crystal & space group & method & computed bandgap energy [eV] \\
\hline
Sc3InN4 & Cmmm & DSH & 2.05 \\